[r2SCANh] 1T-SnSe2 (P-3m1): computed band-gap energy = 1.5 eV; vs measured: band gap 1.02 eV
[r2SCAN-L] ZrPt (Cmcm): formation enthalpy = -1.1 eV atom⁻¹; vs measured: formation enthalpy -190 kJ/mol